Crystal  System  Functional  Remark  Result
amorphous InGaZnO₄ surface model (OH coverage = 6.9 nm⁻²)  band of the O-H stretch of OH bonded to Ga and In (one mode per cell) at the reacting site before the step O-H* + O-AlMe2* → (O)2AlMe* + CH4 (earlier: AlMe3 monomer binds at O-H and loses Me as CH4), 1.2 nm² surface cell  r2SCAN+rVV10  not checked against measurements; one small patch, and a learned potential made the glass; noisy force constants  per-cell infrared absorption intensity for light polarized normal to the surface 28 km/mol
hydroxylated α-cristobalite SiO₂(101) (single silanols, 4.9 OH/nm²)  band of the Si-O stretch of OH bonded to Si (mixed with the bend of OH bonded to Si; motion of the slab's own bonds; the lower in wavenumber of 2 such; 2 modes per cell) at the reacting site before the step O-H* + Ir(MeCp)(chd) → O-Ir(chd)* + MeCpH (chd = 1,3-cyclohexadiene), 1.6 nm² surface cell  DFT (PBEsol)  not checked against measurements; rough, from few k-points  integrated IR absorption intensity per cell, summed over both in-plane polarisations 320 km/mol
otherwise H-terminated Si(110)  band of the bend of SiH bonded to three Si (4 modes per cell) at the reacting site after the step Br* + H* → HBr(g) (at two bonded surface atoms (Ge-Br and Ge-H)), 1.3 nm² surface cell  DFT (PBEsol)  not checked against measurements; the product may have lower forms; rough, from few k-points  integrated IR absorption intensity per cell, summed over both in-plane polarisations 1200 km/mol
clean Pt(111) surface  band of the symmetric Mo-Cl stretch of Cl bonded to Mo (one mode per cell) at the reacting site after the step MoO2Cl2 → MoOCl2* + O*, 1.1 nm² surface cell  rev-vdW-DF2  not checked against measurements; the product may have lower forms  per-cell infrared absorption intensity for light polarized normal to the surface 18 km/mol
(0001)-oriented β-Si₃N₄ with 6.0 OH and 6.0 NH surface species per nm²  band of the Si-O stretch of OH bonded to Si (one mode per cell) at the reacting site after the step O-H* + SiMe3(NMe2) → O-SiMe3* + HNMe2, 1.5 nm² surface cell  r2SCAN+rVV10  not checked against measurements; the product may have lower forms  per-cell infrared absorption intensity for light polarized normal to the surface 41 km/mol
hydroxylated α-Al₂O₃(0001) slab bearing 15.3 bridging OH per square nanometer of surface  band of the C-C stretch of CH bonded to two C and Ru (mixed with the bend of CH bonded to two C and Ru; the lower in wavenumber of 2 such; 2 modes per cell) at the reacting site after the step O-H* + Ru(EtCp)2 → O-Ru(EtCp)* + EtCpH, 1.4 nm² surface cell  r2SCAN+rVV10  not checked against measurements; the product may have lower forms  per-cell infrared absorption intensity for light polarized normal to the surface 0.3 km/mol
hydroxylated monoclinic HfO₂(1̄11) slab carrying 2.3 bridging and 2.3 terminal OH groups per square nanometer  band of the O-H stretch of hydrogen-bonded OH bonded to Hf and In (one mode per cell) at the reacting site after the step O-H* + InMe3 → O-InMe2* + CH4, 1.3 nm² surface cell  rev-vdW-DF2  not checked against measurements; the product may have lower forms  per-cell infrared absorption intensity for light polarized normal to the surface 0.0 km/mol
clean (100) face of germanium with p(2×2)-ordered buckled dimers  band of the symmetric N-C stretch of CH3 bonded to N (the lower in wavenumber of 2 such; one mode per cell) at the reacting site after the step Hf(NMe2)4 → Hf(NMe2)3* + NMe2*, 1.3 nm² surface cell  r2SCAN+rVV10  not checked against measurements; the product may have lower forms  per-cell infrared absorption intensity for light polarized normal to the surface 1.8 km/mol
bare AlN(10-10)  band of the rock of CH3 bonded to N (the higher in wavenumber of 2 such; 4 modes per cell) at the reacting site after the step Hf(NMe2)4 → Hf(NMe2)3* + NMe2*, 0.9 nm² cell  DFT (PBEsol)  not checked against measurements; the product may have lower forms  per-cell infrared absorption intensity for light polarized normal to the surface 37 km/mol
GaN(10-10), with one NH2 on each top Ga and one H on each top N  band of the N-H stretch of hydrogen-bonded NH2 bonded to Ga (one mode per cell) at the reacting site after the step N-H* + SiMe3(NMe2) → N-SiMe3* + HNMe2, 1.0 nm² cell  r2SCAN+rVV10  not checked against measurements; the product may have lower forms  per-cell infrared absorption intensity for light polarized normal to the surface 0.2 km/mol
(001) facet of monoclinic ZrO₂ hydroxylated to 7.5 bridging OH sites per nm²  band of the Mo-O stretch of O bonded to Mo and Zr (one mode per cell) at the reacting site after the step O-H* + MoO2Cl2 → O-MoO2Cl* + HCl, 1.1 nm² surface cell  r2SCAN+rVV10  not checked against measurements; the product may have lower forms  per-cell infrared absorption intensity for light polarized normal to the surface 16 km/mol
bare Mo(110)  band of the skeletal bend at B bonded to two F and Mo (the higher in wavenumber of 2 such; one mode per cell) at the reacting site before the step F* + BF2* → BF3 (earlier: BF3 dissociates at its bond to F), 1.1 nm² cell  DFT (PBEsol)  not checked against measurements  per-cell infrared absorption intensity for light polarized normal to the surface 7.9 km/mol